At the optB88-vdW level, CsFe2P2 (I4/mmm) (on the lattice of CsFe2As2) (remark: doubtful) shows a magnetic moment of 0.00 μB per atom. At the PET-MAD-S 1.6 (machine-learned potential) level, Ag2MgSiO4 (I-4, no. 82) (at 2 GPa) shows an atomic volume of 12.8 Å^3/atom. At the DFT (LDA) level, SrTi2HfO6 (P4/mmm, no. 123) (at 6 GPa) shows an atomic volume of 10.8 Å^3/atom. According to DFT (r2SCAN), Mo2IrO6 (P-3m1, no. 164) (remark: not the ground state) has a ΔHf of -1.45 eV per atom. Measurements on TiO2 (TiO2 (B), C2/m) find a band gap of 3.0 eV (n-type). According to GFN1-xTB (tight binding), titanium(IV) oxide(B) (C2/m, no. 12) (-1% uniaxial strain along [100]) has a calculated bandgap of 2.09 eV. According to DFT (LDA), C5H4P2O3Se2 (P-1, no. 2) (remark: doubtful: it includes the strain energy of another functional's geometry) has a ΔHf of -0.12 eV per atom. According to DFT-PBEsol, Nb6MoCo5 (Immm, no. 71) has a density of states N(E) averaged over approximately EF ± 0.4 eV of 1.014 states/eV per atom, a spin polarisation near the Fermi level of 5.06 % and a max. atomic spin moment ms of 1.344 μB. At the DFT-PBEsol level, SrMnSO6 (P312, no. 149) shows a magnetic moment of 0.33 μB per atom. According to hybrid DFT (HSE06), Ba2UCrO6 (P4/mmm, no. 123) (P4/mmm order with 33% unlike pairs) (remark: doubtful: it includes the strain energy of another functional's geometry) has a relative energy vs. Fm-3m ordering of 63.87 meV per atom. According to DFT-PBEsol, NaCa2Ga4 (Immm, no. 71) (on the lattice of SrCa2Ga4) has a mean distance to the closest neighbouring atom of 2.800 angstrom and an average Na-site bond length (12 nearest neighbors) of 3.376 angstrom. According to DFT-PBEsol, SbNiF6 (R-3, no. 148) (at 1.5 GPa) has a spectral reflectance at 589 nm of 37.41 %, a refractive index n (λ = 589 nm) of 1.073, an extinction coefficient k at 589 nm of 1.600, a refractive index n (λ = 193 nm) of 1.384 and an extinction coefficient k at 193 nm of 0.577. At the DFT (r2SCAN) level, PbSi4O9 (C2, no. 5) shows an atomic volume of 11.1 Å^3/atom. At the SCAN level, CuInSn (P4mm, no. 99) (at 2 GPa) shows a density of states N(E) averaged over approximately EF ± 0.2 eV of 0.370 states/eV per atom. At the r2SCAN+rVV10 level, CdCuMg2O4 (Pmm2, no. 25) shows a ΔHf of -1.69 eV per atom. According to DFT (r2SCAN), Y3CuAg2Sn3 (P-62m, no. 189) has a density of states N(E) averaged over approximately EF ± 0.2 eV of 0.572 states/eV per atom. At the DFT (r2SCAN) level, RbK2P (P4/mmm, no. 123) (P4/mmm order with 67% unlike pairs) shows a density of states N(E) averaged over approximately EF ± 0.4 eV of 0.385 states/eV per atom and a relative energy vs. Fm-3m ordering of 249.0 meV per atom. According to N12, RbGeBi (P6_3mc, no. 186) has an atomic volume of 36.4 Å^3/atom. At the hybrid DFT (HSE06) level, Pt4AuNi5 (P4/mmm, no. 123) shows a magnetic moment of 0.70 μB per atom. According to PET-MAD-S 1.6 (machine-learned potential), BaTeH6 (C2) has a lowest q = 0 optical phonon frequency ν_opt (minus sign if imaginary) of 65.99 cm-1. At the BEEF-vdW level, Sn2Hg2SSeTe2 (R3m, no. 160) (remark: doubtful: it includes the strain energy of another functional's geometry) shows a ΔHf of -0.11 eV per atom. At the HSE06+D3(BJ) level, Nb2Se (P4/nmm, no. 129) (-1% biaxial strain in the (001) plane) shows a density of states N(E) averaged over approximately EF ± 0.2 eV of 0.422 states/eV per atom, a strain energy per atom of 4.318 meV per atom and a direction-averaged in-plane stress σip (positive for tension) of -4.180 GPa. According to DFT (r2SCAN), Au2ZnSnS4 (P-42c, no. 112) has a ΔHf of -0.31 eV per atom. According to DFT-PBEsol, VCo3 (I4/mmm) has a magnetic moment of 0.47 μB per atom. According to mBEEF, NiCu2 (P-3m1) has a ΔHf of 0.03 eV per atom.